DFT results

1. HfO2 (Pca2_1), Mg_{Hf}–Sc_{Hf} pair, charge 0, spin 1/2, about C1 symmetry, nucleus: Mg with 7 O at 1.98 to 2.43 Å, part of the defect, 2.43 Å from the atom with the most spin: r2SCAN on HSE06 geometries (remark: a lower, rearranged state exists; the electron may be partly the host's own; the isotropic part lacks core polarization) isotropic ²⁵Mg hyperfine coupling a 0.91 MHz, axial ²⁵Mg hyperfine coupling b (A∥ = a + 2b) -0.21 MHz
2. Si-rich a-SiN:H with 13 at.% H (Si52N56H16 model), one Ar atom, at one cell's lowest site, centred 2.22 Å from the nearest atom of the undisturbed glass, closest contact Ar to H 2.39 Å: PBE0-D3(BJ) on r2SCAN+rVV10 geometries (remark: not checked against measurements; the glass is a bond-switching model) solution energy (from the free gas, negative if bound) 0.12 eV
3. W substituting for Al at the coincidence interface of Al-terminated θ-CuAl2(001) with Ti(0001), one solute atom per 1.08 nm², matched at 3:15 surface cells, rotated by 15°, Ti strained by 0.1% and -3.6%: r²SCAN (remark: this method missed its lab check; an idealized interface, with no sites tried inside the Ti; the partner has distorted; the host has moments that may be an artifact; the interface was relaxed in a higher electronic state; the conductor would break within itself first; the fracture surfaces are metastable) Rice-Wang change in the work of separation per solute atom (negative if embrittling) (solute on the CuAl2 fracture surface) 1.00 eV, change in the work of separation per area (solute on the CuAl2 fracture surface) 0.15 J/m²
4. amorphous Zn2SiO4 with one added Ni atom, charge 0, mean over cells: HSE06 on r2SCAN geometries (remark: not checked against measurements; a learned potential made the glass; an electronic state is unsure; charge or spin leaves the guest in some cells) barrier to migrate 10 Å from its lowest site 1.94 eV